We ran r2SCAN+rVV10 on La₂Os₂Cl (P6₃/mmc) and found that its zz component of the La electric-field-gradient tensor in its principal axis system is 2.67 ×10²¹ V/m², its La-site field-gradient asymmetry parameter is 0.00, its size of the La NMR quadrupolar coupling C_Q is 13.3 MHz, its highest NQR transition frequency for La is 2.85 MHz, its zz component of the Cl electric-field-gradient tensor in its principal axis system is -0.41 ×10²¹ V/m² and its Cl-site field-gradient asymmetry parameter is 0.00.
When CaZnAl (R-3m) is calculated with r²SCAN, the zz component of the Zn electric-field-gradient tensor in its principal axis system is 1.15 ×10²¹ V/m², the Zn-site field-gradient asymmetry parameter is 0.71, the size of the Zn NMR quadrupolar coupling C_Q is 3.39 MHz and the highest NQR transition frequency for Zn is 0.941 MHz.
When Sn4BiSb (Pmmm) is calculated with r2SCAN+rVV10, the zz component of the Bi electric-field-gradient tensor in its principal axis system is -12.0 ×10²¹ V/m², the Bi-site field-gradient asymmetry parameter is 0.21, the size of the Bi NMR quadrupolar coupling C_Q is 122 MHz and the highest NQR transition frequency for Bi is 20.3 MHz.
When MgSO₄·4H₂O (P2₁/c) is calculated with r2SCAN+rVV10, the zz component of the Mg electric-field-gradient tensor in its principal axis system is -0.32 ×10²¹ V/m², the Mg-site field-gradient asymmetry parameter is 0.68, the size of the Mg NMR quadrupolar coupling C_Q is 1.53 MHz, the highest NQR transition frequency for Mg is 0.428 MHz, the zz component of the S electric-field-gradient tensor in its principal axis system is 0.92 ×10²¹ V/m² and the S-site field-gradient asymmetry parameter is 0.89.
We ran r²SCAN on LaNiIn₄ (Cmcm) and found that its zz component of the La electric-field-gradient tensor in its principal axis system is 6.64 ×10²¹ V/m², its La-site field-gradient asymmetry parameter is 0.33, its size of the La NMR quadrupolar coupling C_Q is 33.1 MHz, its highest NQR transition frequency for La is 7.01 MHz, its zz component of the Ni electric-field-gradient tensor in its principal axis system is -1.17 ×10²¹ V/m² and its Ni-site field-gradient asymmetry parameter is 0.23.
When Cs₃NaU₃Se₈ (R-3m) is calculated with r2SCAN+rVV10, the zz component of the Cs electric-field-gradient tensor in its principal axis system is -11.5 ×10²¹ V/m², the Cs-site field-gradient asymmetry parameter is 0.74, the size of the Cs NMR quadrupolar coupling C_Q is 0.953 MHz, the highest NQR transition frequency for Cs is 0.192 MHz, the zz component of the Na electric-field-gradient tensor in its principal axis system is 0.31 ×10²¹ V/m² and the Na-site field-gradient asymmetry parameter is 0.00.
We ran r2SCAN+U+rVV10 on AlCrCl6 (C2) and found that its zz component of the Al electric-field-gradient tensor in its principal axis system is 0.071 ×10²¹ V/m², its Al-site field-gradient asymmetry parameter is 0.11, its size of the Al NMR quadrupolar coupling C_Q is 0.253 MHz, its highest NQR transition frequency for Al is 0.076 MHz, its zz component of the Cr electric-field-gradient tensor in its principal axis system is 0.25 ×10²¹ V/m² and its Cr-site field-gradient asymmetry parameter is 0.07.
We ran r²SCAN on Zr3Co8Ga (R3m) and found that its zz component of the Ga electric-field-gradient tensor in its principal axis system is -0.74 ×10²¹ V/m², its Ga-site field-gradient asymmetry parameter is 0.00, its size of the Ga NMR quadrupolar coupling C_Q is 3.07 MHz and its highest NQR transition frequency for Ga is 1.53 MHz.
We ran r²SCAN on NdScSi (I4/mmm) and found that its zz component of the Sc electric-field-gradient tensor in its principal axis system is 1.84 ×10²¹ V/m², its Sc-site field-gradient asymmetry parameter is 0.70, its size of the Sc NMR quadrupolar coupling C_Q is 9.80 MHz, its highest NQR transition frequency for Sc is 1.99 MHz, its zz component of the Si electric-field-gradient tensor in its principal axis system is -0.31 ×10²¹ V/m² and its Si-site field-gradient asymmetry parameter is 0.00.
We ran r²SCAN on Ca₄RhAu (P4/mmm) and found that its zz component of the Ca electric-field-gradient tensor in its principal axis system is -0.64 ×10²¹ V/m², its Ca-site field-gradient asymmetry parameter is 0.94, its size of the Ca NMR quadrupolar coupling C_Q is 0.631 MHz, its highest NQR transition frequency for Ca is 0.122 MHz, its zz component of the Rh electric-field-gradient tensor in its principal axis system is -0.61 ×10²¹ V/m² and its Rh-site field-gradient asymmetry parameter is 0.00.
When Rb₂Tl₂PbCl₆ (C2/m) is calculated with r2SCAN+rVV10, the zz component of the Rb electric-field-gradient tensor in its principal axis system is -2.31 ×10²¹ V/m², the Rb-site field-gradient asymmetry parameter is 0.79, the size of the Rb NMR quadrupolar coupling C_Q is 7.44 MHz, the highest NQR transition frequency for Rb is 4.09 MHz, the zz component of the Tl electric-field-gradient tensor in its principal axis system is 2.27 ×10²¹ V/m² and the Tl-site field-gradient asymmetry parameter is 0.29.
When GaAl₃O₆ (P-1) is calculated with r²SCAN, the zz component of the Ga electric-field-gradient tensor in its principal axis system is 3.89 ×10²¹ V/m², the Ga-site field-gradient asymmetry parameter is 0.91, the size of the Ga NMR quadrupolar coupling C_Q is 16.1 MHz and the highest NQR transition frequency for Ga is 9.09 MHz.
When Ta₆CrPt (I4/mmm) is calculated with r²SCAN, the zz component of the Cr electric-field-gradient tensor in its principal axis system is -8.47 ×10²¹ V/m², the Cr-site field-gradient asymmetry parameter is 0.00, the size of the Cr NMR quadrupolar coupling C_Q is 30.7 MHz and the highest NQR transition frequency for Cr is 15.4 MHz.
We ran r²SCAN on BaY₂TiN₄ (Cmcm) and found that its zz component of the Ba electric-field-gradient tensor in its principal axis system is 12.8 ×10²¹ V/m², its Ba-site field-gradient asymmetry parameter is 0.49, its size of the Ba NMR quadrupolar coupling C_Q is 73.2 MHz, its highest NQR transition frequency for Ba is 38.1 MHz, its zz component of the Y electric-field-gradient tensor in its principal axis system is 3.38 ×10²¹ V/m² and its Y-site field-gradient asymmetry parameter is 0.09.
We ran r²SCAN on YSc₃Mg₁₂ (P4/mmm) and found that its zz component of the Y electric-field-gradient tensor in its principal axis system is 1.18 ×10²¹ V/m² and its Y-site field-gradient asymmetry parameter is 0.00.
We ran r²SCAN on AgSF (P-1) and found that its zz component of the Ag electric-field-gradient tensor in its principal axis system is -6.00 ×10²¹ V/m², its Ag-site field-gradient asymmetry parameter is 0.68, its zz component of the S electric-field-gradient tensor in its principal axis system is 10.9 ×10²¹ V/m², its S-site field-gradient asymmetry parameter is 0.07, its size of the S NMR quadrupolar coupling C_Q is 18.2 MHz and its highest NQR transition frequency for S is 9.12 MHz.